Calculated properties

1. HCHO on Co/Si-terminated CoSi2(110): rev-vdW-DF2 ΔE_ZPE upon adsorption 0.1 eV, net Bader charge of the adsorbate -1.37 e, ΔΦ upon adsorption (1 adsorbate per 1.21 nm²) -0.07 eV, ω_max of the adsorbate (harmonic) 2955 cm^-1
2. O-vacancy defect in a-In-Ga-Zn-O of metal composition In:Ga:Zn = 2:1:2 (atomic), number of atoms: 161, sample index: 3: r2SCAN + transition-state theory (remark: a learned potential made the glass; not checked against measurements) activation energy of the defect diffusion coefficient, charge +2, 100–400 °C 1.31 eV, common logarithm of the pre-exponential diffusion constant D₀ in cm² s⁻¹, charge state +2, 100 to 400 °C -2.2
3. OH-terminated amorphous SiO2 (4.1 OH nm⁻²), (1-ethyl-1,4-cyclohexadiene)(ethylbenzene)ruthenium adsorbed on a full inhibitor layer of bis(dimethylamino)dimethylsilane (bound by SiMe2(NMe2)2 + H* → SiC4H12N* + C2H7N; 2.1 per nm²), surface cell area 1.45 nm², p = 10 Pa: transition-state theory on r2SCAN+rVV10 (remark: not checked against measurements; one patch of a glass that a learned potential made; the slab has a lower form; with estimated vibrations) log10(equilibrium coverage) of the molecularly adsorbed species at 250 °C, as a fraction of sites and with reactions neglected -7.8
4. a-InGaZnO (In:Ga:Zn = 3:2:1), O atom (neighbours Ga at 1.89 Å (which has 5 O), Ga at 1.92 Å (5 O), In at 2.13 Å (5 O); 2.59 Å from the defect) at an O vacancy holding one H (charge +1; as H on metal; the missing O was bonded to 3 In and 1 Ga; nearest metals Ga at 2.1 Å, In at 2.2 Å, In at 2.3 Å, In at 2.6 Å and Zn at 3.6 Å): r2SCAN meta-GGA (remark: such values missed their lab check; a learned potential made the glass; the sign means little, as η is near 1) ¹⁷O quadrupolar coupling constant C_Q -4.77 MHz, asymmetry parameter η of the electric field gradient tensor 0.97
5. amorphous InGaZnO4 of low density (5.24 g/cm³), In atom (bonded to 5 O; 2.56 Å from the defect) at an O vacancy holding one H (charge -1; as H on metal; the missing O was bonded to 2 In and 1 Ga; nearest metals In at 1.6 Å, In at 2.0 Å, In at 2.9 Å, In at 3.5 Å and Ga at 3.5 Å): r2SCAN meta-GGA (remark: not checked against measurements; a learned potential made the glass; metals trap two of the electrons, and in HSE06 such forms are almost never as stable as charge +1; without the cell's charged background, about 0.2 eV higher per unit of positive charge; with the core hole its sign may differ) In 1s binding energy shift in the initial-state approximation, relative to the In mean in the pristine film 0.47 eV, initial-state ΔBE(In 1s) vs. the same atom without the defect 0.33 eV
6. an isolated pair of neutral Cl and Sb atoms, lowest electronic state found, head-on collision, by centre-of-mass energy: scalar-relativistic Hartree-Fock (remark: not checked against measurements) classical turning point at 1000 eV 0.588 Å, classical turning point at 3000 eV 0.3953 Å
7. a 3-layer stack of WSe2 in AbA BcB AbA stacking, sites lettered from the bottom, anions in capitals, in an applied vertical field D/ε0, positive upward, atoms held fixed, steps are vacuum above minus below, without the applied field's own drop: rev-vdW-DF2 (remark: not checked against measurements) electrostatic potential difference at 2 V/nm (above minus below, excluding the applied field's own drop) 3402.2 mV
8. regular O atom near the interface of amorphous Al2O3 on bixbyite In2O3(001), 1.9 Å into the amorphous Al2O3 from interface 1, total charge +1, reaction: O-H → H on another O, sought towards the channel's middle: r2SCAN meta-GGA (remark: one path at one site in one model; the reactants have a lower arrangement; the products have a lower arrangement; only H's modes are counted; not checked against measurements) ΔZPE of the forward barrier for H -0.147 eV, zero-point energy of the transition state minus that of the reactant state, with deuterium -0.104 eV, zero-point vibrational energy correction to the reverse activation barrier, ordinary hydrogen (¹H) -0.133 eV, ZPVE correction to the reverse reaction barrier with D -0.094 eV, change in reaction energy due to zero-point energy, for hydrogen -0.014 eV, ΔE_ZPE (reaction, D) -0.010 eV
9. the Al adatom on Al/Rh-terminated CsCl-type RhAl(110), ideal cut: r2SCAN meta-GGA (remark: not checked against measurements; uses lower magnetic states in which it wasn't relaxed) E_f,eff (300 °C, stoichiometric bulk reference) 0.81 eV
10. a free-standing (001) film of 6 cation layers cut from polar orthorhombic (Pca21) HfO2, polar axis c, with 2 NH3 taken up on each face per 26 Å² cell, faces named by its polarization as cut: r2SCAN+rVV10 (remark: not checked against measurements; the film left that phase as it relaxed, and what it became depends on the search) excess stress per surface in the direction of the 5.01 Å cell edge (positive values tensile) -10.25 N/m, excess in-plane normal force per unit width per face perpendicular to the 5.01 Å cell edge (positive in tension) -3.77 N/m, absolute off-diagonal in-plane component of the excess stress tensor per face, with one axis along the 5.01 Å cell edge 0.01 N/m
11. gaseous SF5, name: sulfur pentafluoride: CCSD(T)//ωB97X-D3(BJ) (remark: not checked against measurements) ionisation energy (vertical) 11.53 eV, vertical electron affinity 2.40 eV, anion vertical detachment energy 5.31 eV
12. gaseous diethyl sulfide (Et2S), C atom (bonded to 2 H, C and S; one of 2 alike), isolated molecule: r2SCAN on r2SCAN+rVV10 geometries Bader charge on C in the ground state -0.08 e, final-state Bader charge of C, including the core-hole charge -1.12 e